Compound; Space group; Case; Functional; Remark; Result
non-crystalline SiO2; -; one Ne atom; transition-state theory on rev-vdW-DF2 on r2SCAN+rVV10 geometries; "not checked against measurements; a learned potential made the glass; uncertain by an order of magnitude or more"; "log10 permeability in mol/(m s Pa) at 25 °C (dilute-gas limit, median of 5 cells) -21.0; log10 permeability in mol/(m s Pa) at 200 °C (dilute-gas limit, median of 5 cells) -18.3; log10 permeability in mol/(m s Pa) at 400 °C (dilute-gas limit, median of 5 cells) -16.9; log10 permeability in mol/(m s Pa) at 900 °C (dilute-gas limit, median of 5 cells) -15.5"
germanium dangling bond back-bonded to three germanium atoms near the interface of GeO2 with Ge(001); -; 1.5 Å into the Ge from interface 2, total charge 0, reaction: Ge-H → H in one of that atom's back bonds; RPBE + transition-state theory with a kT/h prefactor; "one path at one site in one model; not checked against measurements"; "log10(kf/s⁻¹) with zero-point energy correction at 125 °C 2.5; log10(kf/s⁻¹) with zero-point energy correction at 400 °C 7.0; log10 kr (s⁻¹, ZPE-corrected, T = 125 °C) 9.1; log10 kr (s⁻¹, ZPE-corrected, T = 400 °C) 10.9"
ZrO2; Pca21; interstitial C; HSE; "a lower state may be missing; a charge may not be stable; the host's gap may be too narrow; this method missed its lab check"; "(0/−) acceptor level above the valence band 3.50 eV; (0/−) acceptor level below the conduction band 2.02 eV; (−/2−) double acceptor level above the valence band 3.56 eV; (−/2−) double acceptor level below the conduction band 1.97 eV"
elemental silicon-I; -; point defect V_Si, charge +1, spin 1/2, about D2d symmetry, nucleus: Si with 4 Si at 2.35 to 2.39 Å, 3.9 Å from the atom with the most spin, mean of 8 alike; DD-PBE0 on HSE06 geometries; "the ground state is unsure; may not be the lowest state of this charge; not fully relaxed; not the lowest state that a search found; the isotropic part lacks core polarization"; "²⁹Si a_iso -7.97 MHz; anisotropic ²⁹Si hyperfine constant b (A∥ = a + 2b) -2.03 MHz"
bare tungsten(110); -; "reaction HfCp2Me2 → Hf(C5H5)2Me* + Me* (HfCp2Me2 = bis(cyclopentadienyl)dimethylhafnium) at a full inhibitor layer of butanal (bound by butanal → C4H7O* + ½ H2; 4.0 per nm²), less one molecule per cell,, surface cell area 1.48 nm², p = 10 Pa"; transition-state theory on rev-vdW-DF2//r2SCAN+rVV10; "not checked against measurements; a higher saddle may lie on the way; from a constrained structure, not a true saddle; other bonds change too; the inhibitors move aside, over an unknown barrier; the top may be a constrained point on the way into the layer; with estimated vibrations"; "Arrhenius activation energy of the reaction from the adsorbed state at 250 °C 0.50 eV; log10 k_fwd (k_fwd in s⁻¹, adsorbed reactant) at 250 °C 7.3; log kb (base 10, backward reaction, s⁻¹) at 250 °C -0.8; log10 of the fraction of impinging molecules that react at 250 °C -4.3"
amorphous InGaZnO4 with 6.9×10¹⁴ OH/cm²; -; "reaction O-WF5* + H2O → O-WF4(OH)* + HF (co-reactant's ligand exchange; following O-H* + WF6 → O-WF5* + HF; the grafted W is bonded to one O and one OH of the surface), in-plane supercell area 1.16 nm²"; rev-vdW-DF2//r2SCAN+rVV10; "r2SCAN+rVV10 missed its lab check on barriers; one patch of a glass that a learned potential made"; "barrier height referenced to the adsorbed state 1.03 eV; TS energy vs. separated reactants 0.20 eV; reverse barrier height with respect to the products in their adsorbed state 0.60 eV"
gas-phase reaction HfCl4 + B(OH)(OSiH3)2 → Hf(OB(OSiH3)2)Cl3 + HCl; -; "second reactant: a molecular model of boron's hydroxyl; surface modeled: silica"; transition-state theory with Eckart tunneling on r2SCAN-D4//ωB97X-D3(BJ); "not checked against measurements; another of the model's groups binds in the highest saddle, which may lie too low"; "decadic logarithm of the reaction rate constant in cm³ per molecule per second at 100 °C in the high-pressure limit -15.1; decadic logarithm of the reaction rate constant in cm³ per molecule per second at 200 °C in the high-pressure limit -15.1; decadic logarithm of the reaction rate constant in cm³ per molecule per second at 300 °C in the high-pressure limit -15.2; decadic logarithm of the reaction rate constant in cm³ per molecule per second at 400 °C in the high-pressure limit -15.2"
reactant complex of the gas-phase abstraction Pt(CH3)2(cod) + CH3 → Pt(cyclo[CH2CH2CHCHCH2CHCHCH])(CH3)2 + CH4; -; "doublet; cod: 1,5-cyclooctadiene"; ωB97M-V//ωB97X-D3(BJ); not checked against measurements; ΔH_298 with respect to the isolated reactants -30.6 kJ mol⁻¹
Al(CH3)2_ad on the Al3Sc(111) facet terminated by both Al and Sc in the presence of 16.4 preadsorbed aluminum atoms per nm²; -; slab cell with a surface area of 1.16 nm²; RPBE//rev-vdW-DF2; "the same calculation in rev-vdW-DF2 missed its lab check on clean surfaces; the surface itself rearranges; the layer rearranges into a lower form than its reference; an adsorbed state may be short-lived"; "formation energy with Al(s), CH4(g) and H2(g) as reference states 1.31 eV; adsorption energy relative to that on the clean surface (positive = destabilized) 0.40 eV"
diffusion of the Ti self-interstitial along the (131) twin boundary in C54 TiSi2; -; lattice parameters labelled so that a < b < c; r²SCAN; not checked against measurements; ΔE_seg (reference: same defect in bulk TiSi2, negative = segregation favored) -1.17 eV
decomposition of MoNCl3* to MoCl3* + N* on the Mo/N-terminated (001) surface of β-Mo2N; -; -; harmonic transition-state theory on rev-vdW-DF2; "this method missed its lab check on barriers; a lower path, on which other bonds change too, may exist; a much lower path may exist"; "log10 of the forward rate coefficient in s⁻¹ at 200 °C -4.6; log10 of the forward rate coefficient in s⁻¹ at 300 °C -1.5; log10 of the forward rate coefficient in s⁻¹ at 400 °C 0.8; log10(k_rev/s⁻¹) at 300 °C, per site at unit coverages 1.3"
gas-phase reaction Si(OtBu)4 → Si(OH)(OtBu)3 + Me2C=CH2; -; -; transition-state theory on ωB97M(2)//PBE0-D3(BJ); not checked against measurements; "log10[k∞(200 °C)/s⁻¹] -11.6; log10[k∞(300 °C)/s⁻¹] -7.1; log10[k∞(400 °C)/s⁻¹] -3.8"
cubic boron monoarsenide; -; point defect Mo_i; HSE; "a lower state may be missing; less sure for a partly filled d or f shell; this method missed its lab check"; "(+/0) donor level above the valence band 0.53 eV; (+/0) donor level below the conduction band 1.29 eV"
fourth transition state in the aqueous cleavage of the Si-N bond of Si(NH2)2F-NH2 (a cluster model of silicon nitride) by water (helped by H3PO4); -; "3 further explicit waters, etchant at 1 mol/L, associative path; at this point: Si-O forms and H transfer"; ωB97M-V/SMD//B3LYP-D4; -; "Si(central)–N(leaving) Wiberg index 0.55; IAO partial charge of the central Si 1.87 e; IAO charge q(N) of the leaving atom -0.78 e; WBI of the forming Si–O bond 0.10"
elemental ruthenium; P6_3/mmc, hexagonal; Cd substituting for Ru at the unstable stacking fault for 1/3[1-100] slip on (0001); r²SCAN; "not checked against measurements; the reference site may not be converged"; "ΔE_seg (site adjacent to the fault plane, nearest position, negative = segregation favored) -0.866 eV; Δγ per 1% of sites (dilute random solution estimate) -36.2 mJ/m²"
rearrangement of adsorbed Ta(NH3)Cl to adsorbed Ta(HCl)(NH2) on the N-terminated (10-11) surface of ε-TaN; -; -; r2SCAN+rVV10//rev-vdW-DF2; "the same calculation in rev-vdW-DF2 missed its lab check; only an estimate, as no saddle converged"; barrier height from the adsorbed reactant to the transition state 1.72 eV
the aqueous cleavage of the Ta-O bond of TaO(OH)2-OTaO(OH)2 (a cluster model of Ta2O5) by NH2OH (by its O); -; 3 further explicit waters, etchant at 1 mol/L, a path on which the metal first binds the new group; PBE0-D3(BJ)/SMD//B3LYP-D4; "this method missed its lab check; the change with temperature is unreliable; the metal has fewer neighbors than in many solids, so may react far more easily than its film; the metal may hold too few waters; ωB97M-V's barriers on metals are below measured ones; forms with a further bridge, which can be much lower, were left out"; log10 of the reaction rate per bond in 1/s from the Eyring equation at 80 °C with 1 M etchant 6.1
monoclinic hafnium(IV) oxide; P2_1/c, monoclinic; V_Hf–V_O center, minimum-energy configuration at every charge state; HSE; not checked against measurements; "relaxation volume for q = -2, EF at the VBM 4.3 Å3; relaxation volume in charge state -2 with the Fermi level at the conduction band minimum 4.2 Å3; biaxial strain coefficient of the formation energy ((001) plane, tensile strain positive) in charge state -2, Fermi energy at the valence-band maximum -136 meV/%; strain derivative of the defect formation energy under uniaxial tension along [100], charge state -2, Fermi level at the VBM -98 meV/%"
HfF4/hydroxylated α-Al2O3(0001), bridging OH density 15.3 nm⁻²; -; molecular adsorption, coverage 0.73 nm⁻²; rev-vdW-DF2//r2SCAN+rVV10; not checked against measurements; adsorbate binding energy Eb (more negative = stronger binding) -2.07 eV
freestanding Hf0.5Zr0.5O2 membrane with (110) faces and 8 cation layers, derived from the polar oIII polymorph (Pca2_1); -; polar c axis, layer-by-layer Hf/Zr ordering, 3 adsorbed H2O per face per 37 Å² surface unit cell; one-shot HSE06 on r2SCAN+rVV10 orbitals and geometries; "not checked against measurements; sensitive to the arrangement of H"; ionization energy shift with respect to the bare film (referenced to the bulk band edge, average of both faces) -0.31 eV
neutral Li atom interacting with a neutral Ca atom in vacuum; -; state: lowest found, energy reference: free atoms; scalar-relativistic CCSD(T); not checked against measurements; "interatomic potential energy U(r) at r = 2.2 Å 1.390 eV; interatomic potential energy U(r) at r = 2.4 Å 0.758 eV; interatomic potential energy U(r) at r = 2.6 Å 0.286 eV; interatomic potential energy U(r) at r = 2.8 Å -0.004 eV; interatomic potential energy U(r) at r = 3 Å -0.162 eV"
Mo self-diffusion along the Σ3 (112)[1-10] symmetric tilt grain boundary in bcc Mo; -; -; GGA-PBEsol; "the same calculation in r2SCAN missed its lab check; may depend on the cell's width"; self-interstitial migration barrier along [1-10] (Mo) 1.11 eV
β-Si3N4(0001) with 6.0 NH2 and 6.0 NH per nm²; -; reaction N-H* + HfCl4 → N-HfCl3* + HCl (first ligand exchange), 1.50 nm² cell; transition-state theory on rev-vdW-DF2//r2SCAN+rVV10; "r2SCAN+rVV10 missed its lab check on barriers; a lower path may exist; the products lie above the transition state"; "log10 of the gas-surface reaction rate in s⁻¹ per free site at a reactant gas pressure of 1 Torr and 100 °C 3.6; log10 of the gas-surface reaction rate in s⁻¹ per free site at a reactant gas pressure of 1 Torr and 200 °C 3.0; log10 of the gas-surface reaction rate in s⁻¹ per free site at a reactant gas pressure of 1 Torr and 300 °C 2.6; log10 of the gas-surface reaction rate in s⁻¹ per free site at a reactant gas pressure of 1 Torr and 400 °C 2.4"
non-crystalline SiBCN with 8 atom % H (represented by Si28B24N54C8H10); -; reaction Si-N + NH3 → Si-NH2 + H-N of one molecule with one Si-N bond, reaction at one typical 1.74 Å bond, where the attacked Si has 4 N ligands and the departing N binds 1 B and 2 Si at 116° and 121° to that bond; rev-vdW-DF2 on r2SCAN+rVV10 geometries; "the same calculation in r2SCAN+rVV10 missed its lab check on reaction energies; the glass is a bond-switching model; other bonds change too; this glass's gap and easiest reactions may be those of defects; the attacked bond doesn't fully break"; E(product) − E(empty glass) − E(free molecule) 1.58 eV